{"compound": "bare AlAs (001) slab with a c(4×4)β surface reconstruction", "system": "neutral C atom on As's site, surface cell area 1.28 nm²", "method": "rev-vdW-DF2//r2SCAN+rVV10", "remark": "r2SCAN+rVV10 missed its lab check; a carrier lies partly on the slab's underside; may include the trapping of the dopant's carrier", "segregation energy from layer 8 to the surface layer, negative if favorable [eV]": 0.91, "segregation energy from the eighth atomic layer to the second atomic layer (a fourfold site next to two anions) (negative if favourable) [eV]": 0.17, "segregation energy from the eighth atomic layer to the second atomic layer (a threefold site next to one anion) (negative if favourable) [eV]": 0.34, "E_seg(8→4) (negative = favourable) [eV]": -0.50, "segregation energy E(L6) − E(L8) [eV]": 0.00}